crystal & space group & case & theory & remark & result \\
\hline
Ga$_2$MoVTa$_2$ & P-4m2 & - & PBEsol+DMFT & - & highest long-lived on-site d-electron moment in the paramagnetic (PM) phase 0.112 Bohr magnetons; instantaneous d-shell moment (maximum over sites) 1.799 Bohr magnetons; m*/m$_{band}$ 1.083 \\
aluminium monotelluride & R-3m & -1.5% isotropic strain within the (0001) plane & PBEsol on HSE06 bands + spin-orbit coupling & - & electron mobility averaged over all directions at 300 K 109.9 cm²/(V s); mean μ$_e$ in the strained plane at 300 K 81.69 cm²/(V s); electron mobility perpendicular to the strained plane at 300 K 166.2 cm²/(V s); directionally averaged hole mobility at 300 K 178.5 cm²/(V s); average hole mobility in the strained plane at 300 K 74.62 cm²/(V s); hole mobility μ$_h$ normal to the plane of strain at 300 K 386.2 cm²/(V s) \\
ZnHgMg$_2$S$_4$ & I-42m & - & M06-2X & - & theoretical E$_{gap}$ 5.18 eV \\
Cr$_2$Sr$_2$OSe$_2$F$_2$ & I4/mmm & external pressure of 12 GPa & r²SCAN & - & volume per atom 15.4 Å^3/atom \\
Ca2SnF8 & C2/m & +1.5% shear strain between [010] and [001] & vdW-DF & - & strain energy E$_s$ 0.113 meV per atom; τ 0.176 GPa \\
PtSn$_2$Se$_6$ & P-31m & +0.75% isotropic strain within the (0001) plane & DD-RSH-CAM & - & theoretical E$_{gap}$ 1.43 eV \\
InAgHf & P6$_3$/mmc & - & r²SCAN & - & crystallographic density D$_x$ 11.08 g/cm³; avg. NN distance r$_{NN}$ 2.854 angstrom; lattice parameter a 4.745 angstrom; lattice parameter c 6.167 angstrom; average of the 11 shortest interatomic distances from the Ag site 3.022 angstrom \\
AuNa$_4$I$_2$Cl & P2/m & - & WC & doubtful: it includes the strain energy of another functional's geometry & E$_{form}$ -1.12 eV atom⁻¹ \\